Task: estimate the LDA result for In2GaAs3 in P3m1.
Answer: computed E$_{gap}$ 0.00 eV

Task: estimate the r2SCAN result for AcScSeO$_6$ in P312, no. 149.
Answer: cell volume per atom 13.8 A^3/atom

Q: What does B1WC give for chalcopyrite AgAlSe2 in I-42d (+2% uniaxial strain along [001])?
A: The computed smallest direct gap is 2.207 eV, the strain-induced change in total energy is 0.918 meV atom⁻¹ and the uniaxial normal stress (compression negative) is 0.642 GPa.
Experimentally, unstrained AgAlSe2 (chalcopyrite, I-42d) has a band gap of 2.55 eV.

Q: What does HSE06 give for Ca$_2$AuBi in Fm$\bar{3}$m, no. 225 (remark: without LO-TO splitting)?
A: The ω$_{max}$(Γ) is 172 cm-1.

Q: What does SevenNet-0 (machine-learned potential) give for RbVN$_2$ in I$\bar{4}$2d, no. 122 (remark: doubtful)?
A: The ΔH$_f$ is -0.80 eV per atom.

Task: estimate the r2SCAN result for ScTiCo$_4$ in F$\bar{4}$3m, no. 216 (on the lattice of ScHfCo4) (remark: doubtful).
Answer: net magnetization 0.66 μ_B/atom

Task: estimate the MACE-MPA-0 (machine-learned potential) result for TiAuAl in P$\bar{6}$m2, no. 187.
Answer: lowest zone-center optical phonon frequency (negative if imaginary) 101.8 cm-1

Q: What does HSE12 give for BaAuGe3 in I4mm (remark: without LO-TO splitting)?
A: The ω$_{max}$(Γ) is 210 cm-1.

Task: estimate the HISS result for Mg2ScSn in P4/mmm (remark: without LO-TO splitting).
Answer: ω$_{max}$(Γ) 278 cm-1

Task: estimate the r2SCAN result for Li4CaP2 in R-3m.
Answer: ΔH$_f$ -0.98 eV per atom

Task: estimate the MGGAC result for hafnon (HfSiO$_4$).
Answer: computed E$_{gap}$ 6.15 eV
In experiments on HfSiO4 (amorphous), the band gap is 6.0 eV.

Q: What does r2SCAN give for TiWPtAl$_3$ in Amm2, no. 38 (-3% uniaxial strain along [010])?
A: The cell volume per atom is 14.9 A^3/atom.

Task: estimate the TPSS result for La$_2$Ti$_4$Pd$_3$Rh in Amm2, no. 38 (remark: doubtful: it includes the strain energy of another functional's geometry).
Answer: ΔH$_f$ -0.43 eV per atom

Task: estimate the HISS result for Mn$_3$PdC in Pm$\bar{3}$m, no. 221 (remark: not the ground state).
Answer: DOS within ~0.2 eV of E$_F$ 0.279 states/eV per atom, spin polarisation near the Fermi level -10.05 % and maximum local spin moment 3.982 μB

Task: estimate the r2SCAN+SOC result for BaIr in R$\bar{3}$m, no. 166 (at 8 GPa).
Answer: DOS within ~0.2 eV of E$_F$ 0.680 states/eV per atom and maximum local spin moment 0.008 μB

Task: estimate the r2SCAN+D3(BJ) result for ZrMoS4 in R3m.
Answer: DOS within ~0.2 eV of E$_F$ 0.306 states/eV per atom

Q: What does PBEsol give for ordered W$_{0.5}$Mo$_{0.5}$Ru in P4/mmm, no. 123?
A: The DOS within ~0.2 eV of E$_F$ is 1.012 states/eV per atom, the avg. Fermi velocity v$_F$ is 5.254 10⁵ m/s, the modulus of rigidity (Hill average) is 131.1 GPa, the E$_{Hill}$ is 345.6 GPa, the C$_{11}$ is 540.8 GPa and the C$_{12}$ is 140.3 GPa.

Q: What does PET-OMAD-S (machine-learned potential) give for La2Cu2GeSn in P-6m2?
A: The cell volume per atom is 22.5 A^3/atom.

Q: What does PET-OMat-S+D3(BJ) (machine-learned potential) give for Li2TeIBr5 in Cm (-2% uniaxial strain along [100]) (remark: without LO-TO splitting)?
A: The ω$_{max}$(Γ) is 278 cm-1.

Q: What does PET-MAD-S 1.6+D3(BJ) (machine-learned potential) give for CaMgSi in F$\bar{4}$3m, no. 216?
A: The ΔH$_f$ is -0.41 eV per atom.

Task: estimate the PBEsol result for Mo$_2$Ag$_2$Cu in I4mm, no. 107 (+1.6% uniaxial strain along [001]).
Answer: cell volume per atom 15.0 A^3/atom

Q: What does HSE06 give for TiNi$_2$Si in Fm$\bar{3}$m, no. 225?
A: The bulk elastic modulus is 208 GPa.

Q: What does HSEsol give for Fr$_2$Rb$_2$Cu$_3$AgTe$_4$ in Cm, no. 8?
A: The m$_e$* is 0.16 m0.

Q: What does HSE06 give for Ca$_2$Si$_3$ in Immm, no. 71?
A: The computed E$_{gap}$ is 0.00 eV.